Calculated properties

TiCrRhZn in F-43m / r²SCAN / number of electrons in occupied 3d states per Zn atom 9.9 / mean energy of the filled zinc 3d states measured from the Fermi level -7.32 eV
cubic NaYRuH6 in F-43m / r²SCAN shifted to the HSE06 gap / direct absorption edge (α = 10 μm⁻¹) 5.40 eV / α_dir(589 nm) 0.00 per μm / maximum theoretical PV efficiency for a 0.5-micrometer-thick absorber (direct absorption only) 0.0 %
rhombohedral MgTi4Se8 in R-3m / r²SCAN / mean net atomic charge of Mg from Bader analysis 1.69 e / mean net atomic charge of Ti from Bader analysis 1.68 e / mean net atomic charge of Se from Bader analysis -1.05 e
tetragonal CaCoCmO4 in I4mm / HSE / calculated Eg 2.72 eV